Simulation summary

Cd2Mn2SSe3 in P1, no. 1, +2.4% uniaxial strain along [001]; AK13; net moment 0.0 μB/atom
Zr3Co3Zn2Hg in Amm2, no. 38, Pm order with 50% unlike pairs; DFT (r2SCAN); net moment 0.2 μB/atom
Ti2Cu3Al in Cmmm; DFT (r2SCAN); net moment 0.3 μB/atom
BaMgMnO4 in I4mm, no. 107; DFT (r2SCAN); net moment 0.0 μB/atom